First-principles data

## tetragonal CuIn2PS2(100) surface (I-4m2, #119), slab thickness = 4.0 Å
PET-OMat-S (machine-learned potential) results
surface energy: 0.37 J/m²

## orthorhombic Ta2NbGe6(001) surface (C222, #21), slab thickness = 6.8 Å
GGA-PBE results
surface energy: 1.81 J/m²

## Cu (Fm-3m), (110) surface, 8.8 Å film
r²SCAN+rVV10 results
surface energy: 2.12 J/m²
measured: Cu (Fm-3m): mean surface energy = 1.78 J/m²

## KF (Fm-3m), (110) surface, 5.6 Å film
GGA-PBEsol results
surface energy: 0.45 J/m²

## WAl5 (P6322), (10-10) surface, 12.6 Å film
GGA-PBE results
remark: doubtful: it includes the strain energy of another functional's geometry
surface energy: 2.03 J/m²

## hcp Ag (P63/mmc), (0001) surface, 4.8 Å film
GGA-PBE results
surface energy: 0.71 J/m²
measured: Ag (Fm-3m): mean surface energy = 1.12 J/m² (polycrystal)

## cubic Rb2Se(111) surface, slab thickness = 13.8 Å
PBE+D3(BJ) results
surface energy: 0.23 J/m²

## ZrCoH3 (Cmcm), (100) surface, 7.1 Å film
GGA-PBE results
surface energy: 1.74 J/m²

## Zn (Fm-3m), (001) surface, 3.8 Å film
GGA-PBE results
remark: doubtful: it includes the strain energy of another functional's geometry
surface energy: 0.77 J/m²
measured: Zn (phase not stated): mean surface energy = 0.83 J/m² (at the melting point)

## monoclinic Ag2CO3(001) surface, slab thickness = 9.8 Å
GGA-PBEsol results
surface energy: 0.34 J/m²

## monoclinic ordered Ge0.5Si0.5O2(100) surface (P21, #4), slab thickness = 13.2 Å
PBE+D3(BJ) results
remark: doubtful: it includes the strain energy of another functional's geometry
surface energy: 1.39 J/m²

## monoclinic TiNbGe2Si2(100) surface (C2, #5), slab thickness = 4.3 Å
GGA-PBE results
remark: doubtful: it includes the strain energy of another functional's geometry
surface energy: 1.41 J/m²

## orthorhombic Hf3WO8(010) surface (Cmmm, #65), slab thickness = 10.4 Å
GGA-PBE results
surface energy: 0.76 J/m²

## CsCl-type CoAl(110) surface, slab thickness = 8.1 Å
GGA-PBE results
surface energy: 2.16 J/m²

## CoNi2Si6 (Immm), (001) surface, 22.7 Å film
MACE-MPA-0 (machine-learned potential) results
surface energy: 1.33 J/m²

## rhombohedral HfNbCN(11-20) surface (R3m, #160), slab thickness = 9.6 Å
r²SCAN results
remark: doubtful: it includes the strain energy of another functional's geometry
surface energy: 2.96 J/m²